Calculated properties

Q: What does PET-MAD-S 1.6 (machine-learned potential) give for Mg₃Ba₃Sb₂AsH₃ (space group R3)?
A: The VRH shear modulus G is 23.71 GPa, the E_VRH is 57.88 GPa, the highest zone-center phonon frequency of the computed cell is 1091 cm⁻¹, the energy of mixing ΔE_mix (reference states: BaMgAsH and BaMgSbH, both in space group P3m1) is 1.437 meV per atom, the Poisson's ratio (Voigt–Reuss–Hill average) is 0.221 and the aggregate compressional wave velocity VP is 3.837 km s⁻¹.

Q: What does EAM (force field) give for Mo₆Ta (space group R-3m) (biaxially strained by +1% in the (0001) plane)?
A: The volume per atom is 16 A^3/atom.

Task: estimate the MACE-MPA-0 (machine-learned potential) result for ZnHgSe₂ (space group R3m).
Answer: formation energy from the elements -0.4 eV per atom

Q: What does PBEsol give for SrNaP (space group R-3m)?
A: The formation energy from the elements is -0.7 eV per atom.

Task: estimate the HSE06 result for PdCo₂FeN (space group P4/mmm) (remark: without LO-TO splitting).
Answer: highest-frequency Γ mode without LO–TO splitting 687 cm⁻¹

Task: estimate the DD-PBE0 result for Mg2SeTe (space group R3m).
Answer: calculated band gap 3.0 eV

Q: What does LAK give for WTi (space group P2₁/m)?
A: The calculated band gap is 0.0 eV.

Task: estimate the HSE06 result for Cu₃NiZr₄ (space group P4/mmm).
Answer: mean density of states in a window of roughly ±0.2 eV centred on EF 0.843 states/eV per atom

Q: What does GAM give for Ba₂KAsO₅ (space group Immm)?
A: The hole conductivity effective mass (directional harmonic mean) is 2.537 m₀.

Task: estimate the PBEsol result for Sc₆SbAs₂Se₃ (space group C2/m).
Answer: mean density of states in a window of roughly ±0.4 eV centred on EF 0.427 states/eV per atom, VRH shear modulus G 53.28 GPa, E_VRH 133.0 GPa, Poisson's ratio (Voigt–Reuss–Hill average) 0.248, aggregate compressional wave velocity VP 5.500 km s⁻¹ and speed of sound (shear waves, polycrystal) 3.184 km s⁻¹

Task: estimate the r2SCAN result for Si₄CGe₃ (space group Amm2) (under 6 GPa pressure).
Answer: volume per atom 17 A^3/atom

Task: estimate the rVV10 result for SO2 (space group P212121) (at 2 GPa).
Answer: lowest zone-center optical phonon frequency (negative if imaginary) 73.41 cm⁻¹

Q: What does EAM (force field) give for Cu2Co2PtNi (space group P4/mmm) (+1% biaxial strain in the (001) plane)?
A: The lowest zone-center optical phonon frequency (negative if imaginary) is 78.73 cm⁻¹.

Task: estimate the r2SCAN+SOC result for TaV2Si6 (space group C222).
Answer: mean density of states in a window of roughly ±0.2 eV centred on EF 0.448 states/eV per atom

Q: What does PET-OMAD-S (machine-learned potential) give for Ga₃In₄P₇ (space group R3m)?
A: The formation energy from the elements is -0.3 eV per atom.

Task: estimate the r2SCAN result for Zn₃HgSeTe₃ (space group Pmm2) (remark: without LO-TO splitting).
Answer: highest-frequency Γ mode without LO–TO splitting 191 cm⁻¹